DFT results

Crystal	Symmetry	System	Theory	Result
LaCdPO	P4/nmm	-	HSE06	theoretical min. direct gap 2.19 eV; theoretical energy gap including spin-orbit interaction 2.15 eV; crystallographic density D$_{x}$ 6.22 g/cm3; E$_{hull}$ (compound itself excluded from the hull) 14 meV atom⁻¹
BaSn3S4	Pm	(11-1) surface	HSE06, as a correction to r²SCAN+rVV10	HSE06 ionisation potential (IP) for the lowest-energy facet 4.03 eV; depth of the HSE06 conduction band minimum below the vacuum level 2.90 eV
Na$_{2}$TlSb$_{4}$	Pbam	-	r²SCAN+rVV10	theoretical band gap E$_{g}$ 0.00 eV
(001) ScSbS$_{3}$ surface	P2$_{1}$/m	-	r²SCAN+rVV10	ionization potential 5.78 eV